When Ta1 Zr1 in P$\bar{3}$m1 is calculated with PBE, the enthalpy of formation is 0.25 eV/atom.

When H1 Li4 P1 in I4$_1$/a is calculated with PBE, the enthalpy of formation is -0.54 eV/atom.